Simulation summary

r²SCAN predicts that TaNb$_2$WO$_8$ (P-1) (remark: doubtful: the cell and its end members may not have kept one structure) has a ΔH$_{mix}$ relative to Nb$_3$WO$_8$ (C2/m) and Ta$_3$WO$_8$ (C2/m) of -0.240 meV atom⁻¹.